DFT results

($\bar{1}$11) crystal plane of beta-phase ZrF$_{4}$, as a surface, reaction Zr(acac)3* + F* + Sn(acac)2(g) → Zr(acac)4* + SnF(acac)(g) at a top Zr atom (originally bonded to 6 F), cell area 1.80 nm²
functional: r2SCAN+rVV10
remark: not checked against measurements; a state may be metastable
reaction energy of the ligand's uptake: 0.23 eV

fluorinated monoclinic ZrO2(-111), with 18.0 F per nm², reaction Zr* + F* + C2H6(g) → Zr(C2H5)* + HF(g) at a top Zr atom (originally bonded to already come out onto the surface, 6.4 Å from its site, and has 6 F), in a rebuilt form of the surface, 1.33 nm² cell
functional: RPBE//r2SCAN+rVV10
remark: not checked against measurements; includes a rearrangement of the surface; the surface has many rebuilt forms, and lower ones may exist; the surface is metastable, as it has a lower form
reaction energy of the ligand's uptake: 4.47 eV

CoCl2(10-14), reaction Co* + CH3CN(g) → Co(CH3CN)* at a top Co atom (originally bonded to 5 Cl), 1.49 nm² cell
functional: HSE06-D3(BJ)//r2SCAN+rVV10
remark: not checked against measurements
reaction energy of the ligand's uptake: -0.77 eV

(100)-oriented NiO with a clean surface, reaction Ni* + Hacac(g) → Ni(acac)* + H* (on O) at a top Ni atom (originally bonded to 5 O), cell area 1.38 nm²
functional: HSE06-D3(BJ)//r2SCAN+rVV10
remark: not checked against measurements
reaction energy of the ligand's uptake: -1.28 eV

(110)-oriented rutile SnO$_{2}$ with a bare surface, reaction Sn(CH3COO)2* + CH3COOH(g) → Sn(CH3COO)3* + H* (on O) at a top Sn atom (originally bonded to 5 O), cell area 1.29 nm²
functional: HSE06-D3(BJ)//r2SCAN+rVV10
remark: not checked against measurements; a state may be metastable; sensitive to the slab's thickness
reaction energy of the ligand's uptake: -0.87 eV

GaF$_{3}$(01$\bar{1}$2) surface at its five-coordinated site, reaction GaCl* + F* + HCl(g) → GaCl2* + HF(g) at a top Ga atom (originally bonded to 5 F), cell area 2.01 nm²
functional: r2SCAN+rVV10
remark: not checked against measurements; a state may be metastable
reaction energy of the ligand's uptake: 0.25 eV

α-AlF3(01-12) with one added AlF3 unit, reaction Al(hfac)* + F* + Hhfac(g) → Al(hfac)2* + HF(g) at the added Al atom (originally bonded to 5 F), 1.92 nm² cell
functional: r2SCAN+rVV10
remark: not checked against measurements; a state may be metastable; crowded by its periodic images
reaction energy of the ligand's uptake: -0.90 eV

(110) facet of ZnF$_{2}$, reaction Zn(CH3)* + F* + CH4(g) → Zn(CH3)2* + HF(g) at a top Zn atom (originally bonded to 5 F), cell area 1.65 nm²
functional: ωB97M-V//r2SCAN+rVV10
remark: not checked against measurements; a state may be metastable
reaction energy of the ligand's uptake: 2.82 eV